1. layered hexagonal (held flat) GaN with Ca on 25% of the cation sites and Si on 25% of the cation sites, stress-free, one quasi-random Ga24Ca12Si12N48 cell: PBEsol (remark: not checked against measurements) lattice constant a 3.429 Å, lattice constant c 4.660 Å
2. wurtzite Al0.75Sc0.25N doped with Si (6.25% of cation sites), charge-compensated by cation vacancies (2.08% of cation sites), (0001) film at +2% biaxial strain, one quasi-random Al32Sc12Si3N48 cell: r2SCAN+rVV10 (remark: not checked against measurements) lattice constant a 3.277 Å, lattice constant c 4.887 Å